Computed values

Calculations on the reaction O-[C4H12NSi]* + Ru(EtCp)2 → O-Ru(EtCp)* + [C4H12NSi]EtCp (Ru(EtCp)2 = bis(ethylcyclopentadienyl)ruthenium) at a full inhibitor layer of bis(dimethylamino)dimethylsilane (bound by SiMe2(NMe2)2 + H* → SiC4H12N* + C2H7N; 2.1 per nm²), less one molecule per cell, on amorphous SiO2 with 4.1 OH per nm² (1.45 nm² cell, gas at 10 Pa) with transition-state theory on rev-vdW-DF2//r²SCAN+rVV10 (remark: not checked against measurements; a higher saddle may lie on the way; an unconfirmed saddle; one patch of a glass that a learned potential made; the reference layer relaxed to a lower form; the slab has a lower form; with estimated vibrations) yield a log10 of the net rate per site in s⁻¹ at 150 °C, ignoring competing reactions of -40.7, a log10 of the net rate per site in s⁻¹ at 250 °C, ignoring competing reactions of -33.5 and a log10 of the net rate per site in s⁻¹ at 350 °C, ignoring competing reactions of -28.7.

With transition-state theory on rev-vdW-DF2//r²SCAN+rVV10, we obtain for the reaction RuO4 → RuO4(H)* (in which the surface's Si-H bond parts, with what it took from the surface in brackets) on β-Si3N4(0001) with Si-H and NH surface densities of 6.0 and 6.0 nm⁻² (1.50 nm² cell, gas at 10 Pa) (remark: this method missed its lab check on sticking probabilities; an electron probably moves on adsorption; the path was followed in a higher electronic state; with estimated vibrations) a log10 of the net rate per site in s⁻¹ at 150 °C, ignoring competing reactions of 1.9, a log10 of the net rate per site in s⁻¹ at 250 °C, ignoring competing reactions of 1.8, a log10 of the net rate per site in s⁻¹ at 350 °C, ignoring competing reactions of 1.7 and a log10 of the net rate per site in s⁻¹ at 450 °C, ignoring competing reactions of 1.7.

With transition-state theory on r²SCAN+rVV10, we obtain for the reaction HfCl4 → HfCl3* + Cl* at a full inhibitor layer of 1-hexyne (bound by BuCCH → C6H9* + ½ H2; 5.4 per nm²) on W(110) (clean surface) (1.48 nm² cell, gas at 10 Pa) (remark: not checked against measurements; from a constrained structure, not a true saddle; other bonds change too; the inhibitors move aside, over an unknown barrier; the product can fall back, so it assumes a further step that takes 1 s; the top may be a constrained point on the way into the layer; with estimated vibrations) a log10 of the net rate per site in s⁻¹ at 150 °C, ignoring competing reactions of -27.5, a log10 of the net rate per site in s⁻¹ at 250 °C, ignoring competing reactions of -25.0 and a log10 of the net rate per site in s⁻¹ at 350 °C, ignoring competing reactions of -23.2.